First-principles data

With PBEsol, we obtain for a sheet of CdF2 (remark: doubtful) a hole eff. mass (directional harmonic avg.) of 1.763 m_e.
With LDA, we obtain for AsI₃ (R3̄) ([11̄00] axis strained by +2%, remaining dimensions unchanged) (remark: doubtful) a hole eff. mass (directional harmonic avg.) of 1.872 m_e.
Calculations on Sr₂ZrHfO₆ (P4/mmm) (at 4 GPa) with r2SCAN (remark: doubtful) yield a hole eff. mass (directional harmonic avg.) of 1.239 m_e.
With PBE+D3(BJ), we obtain for K₅Sr₂As₃ (I4/mmm) (remark: doubtful: the gap is so narrow that the bands may be inverted) a hole eff. mass (directional harmonic avg.) of 0.380 m_e.
Calculations on Cs2SeBr3I3 (R3m) with PBEsol yield a hole eff. mass (directional harmonic avg.) of 1.001 m_e.
With LDA, we obtain for Ca2TiSnO6 (P4/mmm) (remark: doubtful) a hole eff. mass (directional harmonic avg.) of 1.118 m_e.
Calculations on ordered Ga₀.₂₅Al₀.₇₅N (P4̄3m) with LDA yield a hole eff. mass (directional harmonic avg.) of 0.944 m_e.
Calculations on polar orthorhombic ZrO₂ ((001) in-plane biaxial strain of +1%, no out-of-plane cell relaxation) with PBEsol yield a hole eff. mass (directional harmonic avg.) of 1.907 m_e, an elastic strain energy of 3.482 meV/atom and an average in-plane stress (σ_xx + σ_yy)/2 (tensile > 0) of 4.839 GPa.
Calculations on SnGe₃SeTe₃ (Cm) with LDA (remark: doubtful: the gap is so narrow that the bands may be inverted) yield a hole eff. mass (directional harmonic avg.) of 0.294 m_e.
Calculations on WMoTe4 (P-6m2) (-2.25% biaxial strain in the (0001) plane) with PBE yield a hole eff. mass (directional harmonic avg.) of 0.571 m_e.
With PBE+D3(BJ), we obtain for a sheet of Al4TeSe2S a hole eff. mass (directional harmonic avg.) of 0.239 m_e.
Calculations on InSbSe₃ (R3m) (biaxially strained by -1.5% in the (0001) plane) with mBJ yield a hole eff. mass (directional harmonic avg.) of 0.591 m_e.
With PBEsol, we obtain for In₃GaAl₂N₆ (Cm) a hole eff. mass (directional harmonic avg.) of 0.340 m_e.
Calculations on Cd₂ZnS₂Se (Imm2) ([100] axis strained by +3%, remaining dimensions unchanged) with PBEsol yield a hole eff. mass (directional harmonic avg.) of 0.323 m_e, an elastic strain energy of 5.564 meV/atom and a σ_uniaxial (tensile > 0) of 2.715 GPa.
Calculations on LaTlSSe (R3m) with PBE yield a hole eff. mass (directional harmonic avg.) of 0.412 m_e.
Calculations on pre-perovskite PbTiO3 (I4/m) with PBEsol yield a hole eff. mass (directional harmonic avg.) of 1.153 m_e.
With PBEsol, we obtain for ZnSnO₃ (Pca2₁) (remark: doubtful) a hole eff. mass (directional harmonic avg.) of 2.384 m_e.
With GLLB-SC, we obtain for Ga₂AlAs₃ (Imm2) a hole eff. mass (directional harmonic avg.) of 0.152 m_e.
With PBEsol, we obtain for K3TaNb2O9 (P4/mmm) (+1.12% shear strain between [001] and [110]) (remark: doubtful) a hole eff. mass (directional harmonic avg.) of 1.507 m_e.
With PBE, we obtain for CaSnTi₂O₆ (Pmm2) (remark: doubtful) a hole eff. mass (directional harmonic avg.) of 1.371 m_e.
Calculations on Pb2ZrTiO6 (P4/mcc) with LDA+U yield a hole eff. mass (directional harmonic avg.) of 0.480 m_e.
Calculations on MgZnSn₂O₆ (R3) with r2SCAN+D3(BJ) yield a hole eff. mass (directional harmonic avg.) of 2.079 m_e.
With PBE, we obtain for CsRbTeI₆ (F4̄3m) (remark: doubtful) a hole eff. mass (directional harmonic avg.) of 0.938 m_e.
Calculations on Pb₂OF₂ (Cmmm) with PBE yield a hole eff. mass (directional harmonic avg.) of 0.705 m_e.
Calculations on magnesite (MgCO3) (R-3c) (+3% biaxial strain in the (11-20) plane) with r2SCAN+rVV10 (remark: doubtful) yield a hole eff. mass (directional harmonic avg.) of 3.125 m_e.
With PBEsol+D3, we obtain for BrF3 (Cmc21) (+2% uniaxial strain along [001]) a hole eff. mass (directional harmonic avg.) of 1.801 m_e.
Calculations on BaPbTi2O6 (Pm) (-1% biaxial strain in the (001) plane) with PBEsol yield a hole eff. mass (directional harmonic avg.) of 0.593 m_e, an elastic strain energy of 2.568 meV/atom and an average in-plane stress (σ_xx + σ_yy)/2 (tensile > 0) of -3.179 GPa.
Calculations on W₂MoO₉ (Cmmm) (biaxially strained by +3.6% in the (001) plane) with PBE (remark: doubtful: the gap is so narrow that the bands may be inverted) yield a hole eff. mass (directional harmonic avg.) of 2.007 m_e.
Calculations on ScBAlN₃ (P3m1) with PBEsol (remark: doubtful) yield a hole eff. mass (directional harmonic avg.) of 1.470 m_e.
With PBEsol, we obtain for AuBS2 (I-42d) a hole eff. mass (directional harmonic avg.) of 0.641 m_e.
With PBE+U, we obtain for TiO₂ (Fd3̄m) ((001) in-plane biaxial strain of +2.4%, no out-of-plane cell relaxation) (remark: doubtful) a hole eff. mass (directional harmonic avg.) of 1.450 m_e. Experiment gives unstrained TiO2 (anatase, I41/amd) a hole mass of 0.8 m_e.
With r2SCAN, we obtain for HfSiC₂ (P3m1) ([0001] axis strained by +2%, remaining dimensions unchanged) a hole eff. mass (directional harmonic avg.) of 0.807 m_e, an elastic strain energy of 4.098 meV/atom and a σ_uniaxial (tensile > 0) of 5.255 GPa.